When CsRbNa2Zr2O6 [Amm2] is calculated with r²SCAN+D3(BJ), the effective mass of electrons is 0.56 m0. When Mg2Hg2SSe3 [P3m1] is calculated with r²SCAN, the hole effective mass (harmonic mean over directions) is 0.281 m0.